Simulation summary

We ran HISS + one-dimensional multiphonon theory with HSE06 coupling on interstitial Ti in monoclinic HfO2 in P21/c (net spin 0 μB at charge +2 and 1 μB at charge +1) (remark: the spin is unsure; a lower electronic state was found; other routes probably dominate; depends on where the coupling is taken; such values missed their lab check badly, and real capture can be far faster) and found that its direct nonradiative multiphonon electron capture cross section at T = 300 K, initial charge state +2 is 1.6e-19 cm².
We ran r2SCAN + one-dimensional multiphonon theory with HSE06 coupling on S on N's site in β-Si3N4 in P63/m (on the N site with 3 Si neighbours at a mean 1.73 Å, net spin 1 μB at charge 0 and 0 μB at charge -1) (remark: one charge is never the lowest (negative U); from an extrapolated curve; other routes probably dominate; such values missed their lab check badly, and real capture can be far faster) and found that its hole-capture cross section of the -1 charge state at 300 K, direct multiphonon process is 5.7e-20 cm².